Computed values

wurtzite GaN (space group P63mc), Fe on Ga's site next to Sc on Ga's site, charge +1, spin 2, about C1 symmetry, nucleus: Ga with 4 N at 1.93 to 1.99 Å, 3.19 Å from the atom with the most spin
functional: PBEsol on HSE06 geometries
remark: the isotropic part lacks core polarization
A_iso(⁶⁹Ga): 15.9 MHz
axial hyperfine coupling constant b of ⁶⁹Ga (with A∥ = a + 2b): 1.86 MHz